{"compound": "gaseous SiMe2I2", "system": "name: diiododimethylsilane", "method": "ωB97M-V//ωB97X-D3(BJ)", "weight of I-centered 5p orbitals in the relaxed anion's excess-electron orbital [%]": 37, "weight of Si-centered 3p orbitals in the relaxed anion's excess-electron orbital [%]": 32, "weight of Si-centered 3s orbitals in the relaxed anion's excess-electron orbital [%]": 20, "RMS radius of the excess-electron orbital in the relaxed anion [Å]": 2.5}
{"compound": "gaseous SnBrI2", "system": "name: bromodiiodotin", "method": "ωB97M-V//ωB97X-D3(BJ)", "weight of I-centered 5p orbitals in the relaxed anion's excess-electron orbital [%]": 42, "weight of Sn-centered 5s orbitals in the relaxed anion's excess-electron orbital [%]": 23, "weight of Sn-centered 5p orbitals in the relaxed anion's excess-electron orbital [%]": 21, "weight of Br-centered 4p orbitals in the relaxed anion's excess-electron orbital [%]": 13, "RMS radius of the excess-electron orbital in the relaxed anion [Å]": 2.6}
{"compound": "gaseous CCl2I2", "system": "name: dichlorodiiodomethane", "method": "ωB97M-V//ωB97X-D3(BJ)", "weight of I-centered 5p orbitals in the relaxed anion's excess-electron orbital [%]": 58, "weight of C-centered 2p orbitals in the relaxed anion's excess-electron orbital [%]": 17, "weight of C-centered 2s orbitals in the relaxed anion's excess-electron orbital [%]": 12, "weight of Cl-centered 3p orbitals in the relaxed anion's excess-electron orbital [%]": 8, "RMS radius of the excess-electron orbital in the relaxed anion [Å]": 2.3}
{"compound": "gaseous CrI3", "system": "name: chromium triiodide", "method": "ωB97M-V//ωB97X-D3(BJ)", "weight of I-centered 5p orbitals in the relaxed anion's excess-electron orbital [%]": 50, "weight of Cr-centered 3d orbitals in the relaxed anion's excess-electron orbital [%]": 47, "RMS radius of the excess-electron orbital in the relaxed anion [Å]": 2.1}
{"compound": "gaseous IF5", "system": "name: iodine pentafluoride", "method": "ωB97M-V//ωB97X-D3(BJ)", "weight of I-centered 5p orbitals in the relaxed anion's excess-electron orbital [%]": 49, "weight of F-centered 2p orbitals in the relaxed anion's excess-electron orbital [%]": 44, "weight of I-centered 5s orbitals in the relaxed anion's excess-electron orbital [%]": 4, "RMS radius of the excess-electron orbital in the relaxed anion [Å]": 1.7}
{"compound": "gaseous SOI2", "system": "name: diiodooxosulfur", "method": "ωB97M-V//ωB97X-D3(BJ)", "weight of I-centered 5p orbitals in the relaxed anion's excess-electron orbital [%]": 91, "weight of S-centered 3s orbitals in the relaxed anion's excess-electron orbital [%]": 5, "RMS radius of the excess-electron orbital in the relaxed anion [Å]": 3.0}
{"compound": "gaseous PdI2", "system": "name: palladium diiodide", "method": "ωB97M-V//ωB97X-D3(BJ)", "weight of I-centered 5p orbitals in the relaxed anion's excess-electron orbital [%]": 69, "weight of Pd-centered 4d orbitals in the relaxed anion's excess-electron orbital [%]": 30, "RMS radius of the excess-electron orbital in the relaxed anion [Å]": 2.6}
{"compound": "gaseous RuI2(CO)2", "system": "name: dicarbonyldiiodoruthenium", "method": "ωB97M-V//ωB97X-D3(BJ)", "weight of I-centered 5p orbitals in the relaxed anion's excess-electron orbital [%]": 65, "weight of Ru-centered 4d orbitals in the relaxed anion's excess-electron orbital [%]": 30, "RMS radius of the excess-electron orbital in the relaxed anion [Å]": 2.4}
{"compound": "gaseous CCl2BrI", "system": "name: bromodichloroiodomethane", "method": "ωB97M-V//ωB97X-D3(BJ)", "weight of I-centered 5p orbitals in the relaxed anion's excess-electron orbital [%]": 29, "weight of C-centered 2p orbitals in the relaxed anion's excess-electron orbital [%]": 28, "weight of C-centered 2s orbitals in the relaxed anion's excess-electron orbital [%]": 15, "weight of Cl-centered 3p orbitals in the relaxed anion's excess-electron orbital [%]": 14, "weight of Br-centered 4p orbitals in the relaxed anion's excess-electron orbital [%]": 8, "added-electron orbital character not attributable to occupied free-atom shells (geometry-optimized anion) [%]": 5}
{"compound": "gaseous SnCl2I", "system": "name: dichloroiodotin", "method": "ωB97M-V//ωB97X-D3(BJ)", "weight of I-centered 5p orbitals in the relaxed anion's excess-electron orbital [%]": 29, "weight of Sn-centered 5s orbitals in the relaxed anion's excess-electron orbital [%]": 26, "weight of Cl-centered 3p orbitals in the relaxed anion's excess-electron orbital [%]": 22, "weight of Sn-centered 5p orbitals in the relaxed anion's excess-electron orbital [%]": 21, "RMS radius of the excess-electron orbital in the relaxed anion [Å]": 2.4}
{"compound": "gaseous SiBr2I2", "system": "name: dibromodiiodosilane", "method": "ωB97M-V//ωB97X-D3(BJ)", "weight of I-centered 5p orbitals in the relaxed anion's excess-electron orbital [%]": 46, "weight of Si-centered 3s orbitals in the relaxed anion's excess-electron orbital [%]": 28, "weight of Si-centered 3p orbitals in the relaxed anion's excess-electron orbital [%]": 12, "weight of Br-centered 4p orbitals in the relaxed anion's excess-electron orbital [%]": 9, "RMS radius of the excess-electron orbital in the relaxed anion [Å]": 2.7}
{"compound": "gaseous GeBr2I2", "system": "name: dibromodiiodogermane", "method": "ωB97M-V//ωB97X-D3(BJ)", "weight of I-centered 5p orbitals in the relaxed anion's excess-electron orbital [%]": 49, "weight of Ge-centered 4s orbitals in the relaxed anion's excess-electron orbital [%]": 28, "weight of Br-centered 4p orbitals in the relaxed anion's excess-electron orbital [%]": 16, "weight of Ge-centered 4p orbitals in the relaxed anion's excess-electron orbital [%]": 4, "RMS radius of the excess-electron orbital in the relaxed anion [Å]": 2.8}
{"compound": "gaseous CHBrI2", "system": "name: bromodiiodomethane", "method": "ωB97M-V//ωB97X-D3(BJ)", "weight of I-centered 5p orbitals in the relaxed anion's excess-electron orbital [%]": 48, "weight of C-centered 2p orbitals in the relaxed anion's excess-electron orbital [%]": 28, "weight of C-centered 2s orbitals in the relaxed anion's excess-electron orbital [%]": 12, "weight of Br-centered 4p orbitals in the relaxed anion's excess-electron orbital [%]": 8, "RMS radius of the excess-electron orbital in the relaxed anion [Å]": 2.3}